First-principles data

Mo$_{3}$Si in #223 (Cr$_{3}$Si prototype, [111] tensile loading, all other stresses zero) was studied in DFT-r2SCAN, where its Young's modulus (at small strain) equals 311 GPa.
Ti$_{2}$AlC in #194 (MAX phase, uniaxial tension along [0001], all other stress components relaxed) was studied in DFT-r2SCAN, where its Young's modulus (at small strain) equals 274 GPa.
Within DFT-r2SCAN, ZrN in #225 (stretched along [221], otherwise unconstrained) is found to have a Young's modulus (at small strain) of 340 GPa.
Within DFT-r2SCAN, NiAl$_{3}$ in #62 (Fe3C-type structure (c < a < b), uniaxial tension along [100]) is found to have a Young's modulus (at small strain) of 166 GPa.